At the DFT (LDA) level, InOPSe2Te (P1) shows a calculated smallest direct gap of 1.498 eV.